Q: What does HSE06+SOC give for the interface of In0.6875Al0.3125P with In0.6875Ga0.3125P, coherently strained to (001)-oriented In0.6875Ga0.3125P?
A: The conduction band offset (In0.6875Ga0.3125P relative to In0.6875Al0.3125P) is -0.337 eV, the valence band offset (In0.6875Al0.3125P relative to In0.6875Ga0.3125P) is -0.135 eV, the calculated band gap of In0.6875Al0.3125P is 2.104 eV and the calculated band gap of In0.6875Ga0.3125P is 1.632 eV.

Q: What does r²SCAN+rVV10 give for LaBi (100) (Fm-3m) on WS2 (0001) (P63/mmc) (remark: this method failed a lab check: work of separation)?
A: The work of interfacial separation is 0.45 J m-2.

Task: estimate the r²SCAN with HSE06 band edges result for PtSn on CdSe(000-1) (remark: this method failed its lab check).
Answer: electron Schottky barrier -0.10 eV and hole Schottky barrier 1.51 eV

Q: What does r²SCAN+rVV10 give for Al3Sc (111) bonded to N-terminated TaN (11−21) (ε-TaN structure)?
A: The interlayer distance at the interface is 0.78 Å.

Q: What does r²SCAN give for substitutional Ga on the Si site at the Y3Si5(0001)/Si(111) interface (areal density 1.3 × 10¹⁴ cm⁻²) (remark: a nearly equal site gives another shift; an idealized interface; this method failed its lab check)?
A: The electron Schottky barrier height is 0.32 eV and the hole Schottky barrier height is 0.46 eV.

Q: What does r²SCAN+rVV10 with HSE06 band edges give for F-43m BAs(110) on P-4m2 AlInAs2(112) [zincblende (110)]?
A: The valence band offset (BAs relative to AlInAs2) is 0.58 eV and the conduction band offset (BAs relative to AlInAs2) is 0.94 eV.

Task: estimate the r²SCAN with HSE06 band edges result for CuZn on BAs(001) (remark: this method failed its lab check).
Answer: electron Schottky barrier 1.33 eV and hole Schottky barrier 0.43 eV

Q: What does r²SCAN+rVV10 give for Pm-3m HfIr3(111) on P42/mnm MoO2(100)?
A: The work of interfacial separation is 2.83 J m-2, the shortest interatomic distance across the interface is 2.11 Å and the work function of HfIr3 minus that of MoO2 is -1.34 eV.

Q: What does r²SCAN+rVV10 give for TiSi2 (010) (Cmcm) on NbO2 (101) (I41/a) (remark: this method failed a lab check: work of separation)?
A: The work of interfacial separation is 2.16 J m-2.

Task: estimate the r²SCAN+rVV10 result for CuAl2 (110) (I4/mcm) on ZrO2 (001) (P42/nmc) (remark: this method failed a lab check: work of separation).
Answer: work of interfacial separation 1.44 J m-2

Q: What does r²SCAN with HSE06 band edges give for Cr3Ga on SiGe(001) (remark: this method failed its lab check)?
A: The electron Schottky barrier is 0.66 eV and the hole Schottky barrier is 0.37 eV.

Task: estimate the r²SCAN+rVV10 result for CuAl2 (101) (I4/mcm) on MoO3 (100) (Pnma) (remark: this method failed a lab check: work of separation).
Answer: work of interfacial separation 2.11 J m-2

Task: estimate the r²SCAN with HSE06 band edges result for Ca deposited on BeTe (110) (remark: this method failed a lab check: a barrier's change between two contacts on one III–V crystal; this method failed a lab check: a barrier's change between two nitrides or other such compounds on Si or Ge).
Answer: electron Schottky barrier 0.45 eV and hole Schottky barrier 1.96 eV

Q: What does HSE06 give for As in place of Si at the interface of TiC(111) on 4H-SiC(000-1) (3.05×10¹⁴ per cm²) (remark: a nearly equal site gives another shift; the Fermi level reaches a band edge; an idealized interface; the same calculation in r2SCAN failed its lab check on Si and Ge)?
A: The change in n-type Schottky barrier height (doped − undoped) is -0.71 eV.

Task: estimate the r²SCAN+rVV10 with HSE06 band edges result for a Si (100) (Fd-3m)/Ge (100) (Fd-3m) heterostructure, lattice match 2.
Answer: valence band offset (Si relative to Ge) -0.90 eV
Measurements on the interface of Si with Ge find a valence band offset of 0.39 eV (Ge's edge is the higher, (001) face, Ge deposited by CVD on (001) Si, probably not pseudomorphic, reverse-bias capacitance).

Q: What does r²SCAN give for Zr3Au deposited on Si (111)?
A: The interfacial energy is -1.33 J m-2.